Computed values

Crystal; System; Method; Remark; Result
SiO2 on Si(001) under 1.5% biaxial tension; "O atom (bonded to 2 Si at 1.63 Å with an angle of 151°; 6.0 Å from the defect's centre; 5.0 Å into the amorphous SiO2 from the interface) at interstitial H (charge +1; 4.7 Å into the amorphous SiO2 from the interface) in a stack"; PBEsol ΔSCF on HSE06 geometries; "atoms' shifts narrowly missed their lab check; one small model of the interface"; "O 1s core-level shift with respect to the mean binding energy in the interior of a-SiO2 without the defect 0.52 eV; oxygen 1s chemical shift excluding final-state screening, referred to the average photoemission line inside the amorphous SiO2 film without the defect 0.60 eV; O 1s binding energy shift arising from final-state effects, relative to the average line inside the amorphous SiO2 in the absence of the defect -0.08 eV"
dissociation of adsorbed SiC into C and Si adatoms on the Al-terminated Al3Ta(110) surface; -; harmonic transition-state theory on r²SCAN+rVV10//rev-vdW-DF2; the same calculation in rev-vdW-DF2 missed its lab check on barriers; "log10(k1/s⁻¹), forward step, T = 200 °C -2.0; log10(k1/s⁻¹), forward step, T = 300 °C 0.6; log10(k1/s⁻¹), forward step, T = 400 °C 2.3; log₁₀(k_−1/s⁻¹), reverse step, per site with θ = 1 for each reacting adsorbate, T = 300 °C 11.7"